Computed values

With r2SCAN+rVV10, we obtain for Ga4GeSb2Te (I-42m, #121) a formation energy of -0.21 eV/atom.

With DFT (r2SCAN), we obtain for ZrTaSb (I4/mmm, #139) a surface energy of the lowest termination of the easiest face of 0.69 J/m² and a work function of the lowest termination of the easiest face of 4.21 eV.

Calculations on Pd4Ag4Au (I4/mmm, #139) with DFT (r2SCAN) yield a volume of 16.2 Å³/atom.

With DFT (r2SCAN), we obtain for Hg2CdZnS4 (I-42m, #121) a calculated least direct gap of 0.76 eV.

With r2SCAN0, we obtain for Rb16Hg7ZnF32 (Pmmm, #47) a density of 5.17 g/cm³ and an energy above competing phases of 7 meV/atom.

Calculations on MnRuAs2 (P21/m) with DFT (r2SCAN) yield a net magnetic moment of 0.00 μB/atom.

Calculations on the (10-11) surface plane of Cr3AlC2 (P6_3/mmc, #194) with DFT (r2SCAN) yield a surface energy of 1.82 J/m2.

With r2SCAN+rVV10, we obtain for the (001) surface of Hf8ON2 (C2/m) a work function of 4.03 eV.

With DFT (r2SCAN), we obtain for the (001) surface plane of CoAu2O5 (P-1, #2) a work function of 6.72 eV.

With r2SCAN+U, we obtain for Ca4ZnFe3Si8O24 (P2, #3) a density of 3.69 g/cm³ and an energy above competing phases of 3 meV/atom.

With r2SCAN+U, we obtain for Cr2TeO6 (P42/mnm) a largest atomic moment of 2.40 μB, a magnetisation of 0.00 T and a lead of parallel spins over the best other order of -25 meV per magnetic atom. As measured, it has an ordered moment of 2.45 μB (for Cr, 4.2 K).

Calculations on Ca6ZrS8 (Fm-3m) with DFT (r2SCAN) yield a net magnetic moment of 0.00 μB/atom.

Calculations on Sc4In2O9 (P-3c1, #165) with G0W0 with the Bethe-Salpeter equation (from r2SCAN) yield a calculated optical gap by G0W0 and the Bethe-Salpeter equation of 5.54 eV, an energy of the lowest direct exciton by G0W0 and the Bethe-Salpeter equation of 5.54 eV and a calculated binding energy of the exciton that the optical gap counts of 0.31 eV.

With DFT (r2SCAN), we obtain for K24Ag7FeF48 (P-1) a density of 3.37 g/cm³, an energy above competing phases of -3 meV/atom and a cohesive energy of 3.52 eV/atom.

With r2SCAN+rVV10, we obtain for Ir3Se8 (R-3, #148) a shear modulus of 66 GPa and a Young's modulus of 162 GPa.

With r2SCAN+rVV10, we obtain for Hf2Se (P6_3/mmc, #194) a net magnetic moment of 0.00 μB/atom.

Calculations on the (151) surface plane of Ti3MoRe2 (Cmmm, #65) with DFT (r2SCAN) yield a surface energy of 2.77 J/m2.

Calculations on ordered As2Se1.5S1.5 (Pmc2_1, #26) with DFT (r2SCAN) yield an electronic permittivity by r2SCAN of 13.35.

With hybrid DFT (HSE06), we obtain for ordered Mg2.5Zn0.5N2 (Pmmn, #59) a calculated least direct gap of 2.14 eV, a density of 3.33 g/cm³ and an energy above competing phases of 101 meV/atom.

With hybrid DFT (HSE06), we obtain for Mg56TiSi7N48 (F222, #22) a calculated band gap of 2.76 eV.

With RPA, on RPBE's structures, we obtain for the (01-12) surface plane of Mg2Rh3Si (R-3m, #166) (sites: 2) an adsorption energy of CO in the RPA of -1.71 eV.

Calculations on Ga4V2O9 (P-3c1, #165) (element: O, face: (0 1 2)) with r2SCAN+U yield an energy of a vacancy of O in a face of 4.14 eV.

With the study of adsorption in the RPA (on RPBE's orbitals and structures), we obtain for the (001) surface of Ni4AuAl3 (P4/mmm) an energy of CO on one atom less that at its best other site, in the RPA of -0.01 eV.

Calculations on the (101) surface plane of Li2Mg2Ag5 (P-1, #2) with DFT (r2SCAN) yield a surface energy of 0.87 J/m2.

Calculations on AgCdInS3 (Cm, #8) with evGW0 yield a calculated band gap of 1.44 eV.

With r2SCAN+rVV10, we obtain for a neutral Cu vacancy defect (VCu) in Y4CuTe3 (Cmmm, #65) a change of the net moment by a vacancy of 0.00 μB.

Calculations on Sr2AlO3Br (P4/nmm, #129) with DFT (r2SCAN) yield a shear modulus of 32 GPa and a Young's modulus of 77 GPa.

Calculations on ScIn (P4/mmm, #123) with DFT (r2SCAN) yield a net magnetic moment of 0.00 μB/atom.

Calculations on the (112) surface plane of SmNi2Sb2 (P4/nmm, #129) (without spin polarization) with DFT (r2SCAN) yield a surface energy of 0.86 J/m2.

Calculations on LaPdSbO6 (P312, #149) with DFT (r2SCAN) yield a depth of the self-trapped electron's level of 1.81 eV and an electron self-trapping energy of 0.79 eV.

With DFT (r2SCAN), we obtain for antifluorite Li2Se (Fm-3m, #225) a net magnetic moment of 0.00 μB/atom.

With r2SCAN+rVV10, we obtain for NaAlTe2 (I4/mcm, #140) a volume of 28.7 Å³/atom.